Calculated properties

## ordered Sn0.2Si0.8C in P3m1, -3% uniaxial strain along [1-100], other dimensions held
GFN1-xTB (tight binding) results
directionally averaged hole effective mass (harmonic mean): 1.114 mₑ
energy difference ΔE with respect to the unstrained lattice: 13.62 meV atom⁻¹
uniaxial normal stress (compression negative): -12.76 GPa

## ordered Sn2.25Si0.75O4 in C222, +3% biaxial strain in the (001) plane
DFT (r2SCAN) results
remark: doubtful
directionally averaged hole effective mass (harmonic mean): 3.315 mₑ

## BaSrTi2O6 in P4/mmm, +6.75% shear strain between [110] and [001]
DFT-PBEsol results
remark: doubtful
directionally averaged hole effective mass (harmonic mean): 1.141 mₑ

## La2LuAlO6 in R-3
DFT-PBE results
directionally averaged hole effective mass (harmonic mean): 1.504 mₑ